With GGA-PBEsol, we obtain for Cu2InSn (space group P4/mmm) (remark: doubtful) a DOS within ~0.2 eV of EF of 0.373 states/eV per atom. With GGA-PBEsol, we obtain for PdCuNiSn (space group F-43m) (5 GPa) a DOS within ~0.2 eV of EF of 0.474 states/eV per atom and a Fermi velocity averaged over the Fermi surface of 7.353 10⁵ m/s. With LAK, we obtain for L11 PdPt a DOS within ~0.2 eV of EF of 1.883 states/eV per atom and a Fermi velocity averaged over the Fermi surface of 3.228 10⁵ m/s. With revPBE, we obtain for rocksalt chromium(III) nitride (space group Fm-3m) (remark: not the ground state; doubtful) a DOS within ~0.2 eV of EF of 1.104 states/eV per atom. With GGA-PBE, we obtain for rock-salt LaTe (space group Fm-3m) a DOS within ~0.2 eV of EF of 0.737 states/eV per atom. Calculations on Ag2Cu3 (space group R-3m) with TPSS yield a DOS within ~0.2 eV of EF of 0.285 states/eV per atom. With GGA-PBE, we obtain for YAu2Si2 (space group I4/mmm) a DOS within ~0.2 eV of EF of 0.243 states/eV per atom, a direction-averaged Drude plasma frequency of 4.939 eV, an ωp (basal plane) of 4.905 eV, a Drude plasma energy ħω_p along the c axis of 5.005 eV, a direction-averaged ρλ of 16.95 10⁻¹⁶ Ω m² and a basal-plane ρλ of 18.21 10⁻¹⁶ Ω m². Calculations on tetragonal WSi2 (space group I4/mmm) (+1% uniaxial strain along [001]) with LDA (VWN) yield a DOS within ~0.2 eV of EF of 0.094 states/eV per atom.